Computed values

1. Ga11PdCa (space group C2/m, no. 12): r²SCAN states at the Fermi level per eV per atom of its element (Ca 3d) 0.22, states at the Fermi level per eV per atom of its element (Pd 4d) 0.17, states at the Fermi level per eV per atom of its element (Ga 4s) 0.092, states at the Fermi level per eV per atom of its element (Ga 4p) 0.22
2. CeBaLiO3 (space group Cmcm, no. 63): r2SCAN+U mean electron effective mass 0.62 m_e
3. La2Cr2C3 (space group C2/m): r²SCAN states at the Fermi level per eV per atom of its element (La 5d) 0.43, states at the Fermi level per eV per atom of its element (La 4f) 0.070, states at the Fermi level per eV per atom of its element (Cr 3d) 0.76, states at the Fermi level per eV per atom of its element (C 2p) 0.091
4. LaCu4In8 (space group I4/mmm): r²SCAN resistivity times mean free path along worst axis 16.0 ×10⁻¹⁶ Ω m²